Calculated properties

Cu₂SiS₃ (Cmc2₁) was studied in MACE-MPA-0 (machine-learned potential), where its E_f equals -0.4 eV/atom.
Al₄GaP₄As (Imm2) was studied in PET-MAD-S 1.6 (machine-learned potential), where its E_f equals -0.7 eV/atom.